Calculated properties

crystal & method & remark & activation barrier from the adsorbed reactant [eV] \\
\hline
AlClI₃* ⟶ AlI₃* + Cl* at the Al-terminated (110) facet of γ-phase TiAl & rev-vdW-DF2 & this method missed its lab check; a bond is so stretched that an adsorbate may be little more than its pieces; the saddle has no imaginary mode on a rigid slab; a reactant or product has no intact minimum; further bonds break past the saddle & 0.04 \\